Simulation summary

Calculations on PdAl3 (Pnma, #62) with r2SCAN meta-GGA yield a lattice parameter a of 6.708 angstrom, a b of 7.718 angstrom and a c of 5.015 angstrom. With r2SCAN meta-GGA, we obtain for VPd5 (Cmmm, #65) a lattice parameter a of 3.881 angstrom, a b of 11.65 angstrom, a c of 3.891 angstrom, a ρ of 11.01 g cm⁻³, a mean nearest-neighbor separation of 2.708 angstrom and a smallest interatomic separation of 2.700 angstrom. With r2SCAN meta-GGA, we obtain for a Cl dopant on a Se site (ClSe) (site 1 of 5) in ordered CdSe0.625Te0.375 (Pm, #6) (1 out of 10) a lattice parameter a of 7.319 angstrom, a b of 4.481 angstrom, a c of 15.40 angstrom, an average nearest-neighbor distance at the 4-coordinate dopant site of 2.825 angstrom and a per-atom volume change ΔV/V0 of 1.386 %. Calculations on an ultrathin sheet of InAlSe3 with r2SCAN meta-GGA yield a lattice parameter a of 3.931 angstrom and a vertical distance between the top and bottom atoms of 6.428 angstrom.